With DFT-r2SCAN, we obtain for Y3Pt8In intermetallic (R3m) a reflectivity for light of wavelength 450 nm of 59 %, a reflectivity for light of wavelength 550 nm of 60 %, a reflectivity for light of wavelength 633 nm of 54 % and a reflectivity for light of wavelength 650 nm of 54 %.